Calculated properties

1. Cu$_{3}$IrMg$_{4}$ (P4/mmm), neutral Ir vacancy defect, periodic cell with 32 atoms: rMS-RPBEl average DOS within approximately ±0.4 eV of the Fermi level 0.354 states/eV per atom
2. CuAg$_{7}$ (Cmmm), neutral Cu vacancy defect, 32-atom cell, Ag-rich growth conditions: r2SCAN+D3(BJ)-ATM formation energy E$_{f}$ 0.88 eV
3. PbBaF$_{6}$ (R$\bar{3}$m), neutral H interstitial, periodic cell with 24 atoms: DFT (PBEsol) cell spin magnetic moment 1 Bohr magnetons, highest spin magnetic moment among all atomic sites 0.190 Bohr magnetons
4. Sc6Sn2O (P-3m1), (0001) surface, 20.4 Å film: HISS (remark: doubtful: it includes the strain energy of another functional's geometry) surface formation energy 1.22 J/m2
5. Cd$_{2}$SSe (Cm), neutral Li interstitial, vs. pure elements, 32 atoms/cell: r2SCAN meta-GGA formation energy E$_{f}$ -0.05 eV
6. orthorhombic NiYO$_{3}$, (0 0 1)-oriented surface, thickness t = 5.1 Å: r2SCAN+rVV10 highest spin magnetic moment among all atomic sites 0.835 Bohr magnetons
7. Al$_{2}$NiTi (P3m1), (11$\bar{2}$0)-oriented surface, thickness t = 5.6 Å: DFT (PBEsol) average DOS within approximately ±0.2 eV of the Fermi level 0.689 states/eV per atom
8. SnLa$_{5}$Ge$_{2}$ (Fmmm): r2SCAN+SOC average DOS within approximately ±0.4 eV of the Fermi level 1.073 states/eV per atom